* K$_2$Ca$_4$Si$_8$O$_{21}$ (P$\bar{1}$): r2SCAN shifted to the HSE06 gap n (λ = 589 nm, E at 31° to b) 1.58, refractive index at 589 nm nearly normal to the ab plane 1.59, n(589 nm) at 13° from the a axis 1.59
* SrFeGa3 (Pm-3m): r²SCAN 4d-projected local density of states at the Fermi level per eV per strontium atom 0.66, 3d-projected local density of states at the Fermi level per eV per iron atom 0.77, 4s-projected local density of states at the Fermi level per eV per gallium atom 0.016, 4p-projected local density of states at the Fermi level per eV per gallium atom 0.25